{"formula": "β-Ga2O3", "sg": "C2/m", "case": "Zr on Ga's site next to a vacancy of Ga, on the Ga site with 4 O neighbours at a mean 1.84 Å and the Ga site with 4 O neighbours at a mean 1.84 Å, net spin 2 μB at charge 0 and 1 μB at charge -1", "xc": "DD-r2SCAN", "remark": "it has rearranged away from the named sites; one charge is never the lowest (negative U); such values missed their lab check", "Franck–Condon shift dFC in charge state 0, from the geometry of charge state -1 [eV]": 1.38, "Huang–Rhys factor S for relaxation in charge state 0 from the geometry of charge state -1": 35, "ħω_eff, charge state q = 0, along the 0/-1 configuration coordinate [meV]": 35, "Franck–Condon shift dFC in charge state -1, from the geometry of charge state 0 [eV]": 1.40, "Huang–Rhys factor S for relaxation in charge state -1 from the geometry of charge state 0": 33, "ħω_eff, charge state q = -1, along the 0/-1 configuration coordinate [meV]": 37}
{"formula": "MoOCl3 on H-precovered Mo(110) (10.7 H/nm²)", "case": "in-plane cell area 1.12 nm²", "xc": "rev-vdW-DF2", "remark": "it may split as it lands", "net Bader charge of the adsorbate [e]": -1.76, "change in work function due to adsorption [eV]": -0.09, "highest harmonic vibrational frequency of the adsorbate [cm⁻¹]": 491}
{"formula": "α-cristobalite SiO2(101) with 4.9 single silanols per nm²", "case": "band of the scissor of CH2 bonded to two C (mixed with the bend of CH bonded to two C and Ir; C-C stretch of CH bonded to two C and Ir; 3 modes per cell) at the reacting site after the step O-H* + Ir(MeCp)(chd) → O-Ir(chd)* + MeCpH (chd = 1,3-cyclohexadiene), 1.6 nm² cell", "xc": "r2SCAN+rVV10", "remark": "not checked against measurements; the product may have lower forms", "infrared intensity per cell for polarization perpendicular to the surface [km/mol]": 2.6}
{"formula": "reduced-density amorphous InGaZnO4 (ρ = 5.53 g cm⁻³)", "case": "O atom (neighbours Ga at 1.83 Å (which has 4 O), Zn at 1.98 Å (4 O), In at 2.16 Å (5 O), Zn at 2.49 Å (5 O)), melt-quench model no. 6, without defects, 1 eV smearing, energy calibration from the experimental ZnO peak position", "xc": "r2SCAN with a full core hole", "remark": "such values missed their lab check; a learned potential made the glass", "O K-edge onset energy (σ = 0.25 Mb) [eV]": 532.13, "center of gravity of the O K-edge absorption from 528 to 548 eV [eV]": 538.40, "energy position of peak 1 of 2 in the O K-edge X-ray absorption near-edge structure [eV]": 534.2, "energy position of oxygen K-edge XANES peak 2 of 2 [eV]": 537.9}
{"formula": "GaAl3P4", "sg": "P-43m", "case": "Ir on Al's site, an ordered alloy, with the pure elements as reservoirs", "xc": "HSE06", "remark": "a hybrid suits this metal reservoir poorly; not checked against measurements", "formation energy (charge -2, Fermi level at VBM) [eV]": 6.32}
{"formula": "diffusion of the pair of substitutional Ge and a vacancy on Ru sites along the Σ3 (111)[1-10] symmetric tilt grain boundary in CsCl-type RuAl", "xc": "PBEsol", "remark": "not checked against measurements; a path might leave an antisite behind", "Em along [1-10] [eV]": 2.26, "Em along [11-2] [eV]": 2.26, "migration barrier along the easiest direction, referenced to bulk [eV]": -0.26, "migration barrier in the easiest direction minus the bulk's, plus the segregation energy [eV]": -1.83}
{"formula": "I-covered Nb(110) at a coverage of 6.5 I atoms/nm², starting from the clean surface", "case": "surface area of 0.92 nm² per cell", "xc": "r2SCAN+rVV10", "mean net atomic charge (Bader) of added I with 3 Nb neighbors [e]": -0.55, "r(I-Nb), average bond length for added I atoms bonded to 3 Nb [Å]": 2.895}
{"formula": "a-Al2O3/a-InGa3Zn2O8 stack", "case": "Al atom (bonded to 4 O at 1.73 to 1.80 Å; 3.4 Å from the defect's centre; 2.3 Å into the amorphous Al2O3 from the interface) at an O vacancy (charge +2; 1.2 Å into the amorphous Al2O3 from the interface) in a stack", "xc": "HSE06 ΔSCF", "remark": "atoms' shifts narrowly missed their lab check; one small model of the interface; includes a wider rearrangement of the stack; atoms move off their sites; the frozen core made Al's shifts 12% off in test molecules", "ΔBE(Al 2p) vs. the interior mean of defect-free amorphous Al2O3 [eV]": 0.19}
{"formula": "hydroxylated α-Al2O3 substrate, (0001) face, bridging OH site density 15.3 nm⁻²", "case": "reaction O-H* + (O)2ZrCl2* → (O)3ZrCl* + HCl (later ligand exchange; following O-H* + ZrCl4 → O-ZrCl3* + HCl and then O-H* + O-ZrCl3* → (O)2ZrCl2* + HCl; the grafted Zr is bonded to two O and one OH of the surface), A = 1.37 nm² per surface cell", "xc": "r2SCAN+rVV10", "remark": "other bonds change too; the saddle covers only part of the step", "R(H-Cl) in the transition-state geometry, new bond [Å]": 1.32, "TS bond length of the O–H bond that is cleaved [Å]": 1.91, "TS bond length of the Zr–Cl bond that is cleaved [Å]": 2.97, "lower bound on the size of the imaginary frequency along the reaction coordinate at the TS [cm⁻¹]": 369}
{"formula": "GaAlAs2:C (P-4m2, [C] = 6.8×10²⁰ cm⁻³, 3.12% of As sites)", "case": "periodically doped ordered alloy, neutral impurities, r2SCAN cell parameters from before doping, excluding SOC", "xc": "TASK on r2SCAN geometries", "remark": "not checked against measurements", "cell volume times rms matrix element of the dopant potential between valence states separated by 0.55 Å⁻¹ and lying 0.21 eV from the band edge [eV Å³]": 54}
{"formula": "gas-phase insertion MoH2(EtCp)2 + SiF2 → MoH(SiHF2)(EtCp)2", "xc": "ωB97X-D3(BJ)", "net atomic charge of Mo in the product from Hirshfeld population analysis [e]": 0.31, "net atomic charge of Si in the product from Hirshfeld population analysis [e]": 0.26}
{"formula": "one Si guest atom on free-standing monolayer h-BN with a double vacancy (two neighbouring atoms removed)", "xc": "RPBE-D3(0) on r2SCAN+rVV10 geometries", "remark": "r2SCAN+rVV10 missed the one such barrier measured; partly strain, at r2SCAN+rVV10's lattice constant", "ETS for permeation (relative to the free atom) [eV]": -7.63, "energy relative to an adatom on the pristine sheet, at the transition state for passing through [eV]": -6.98}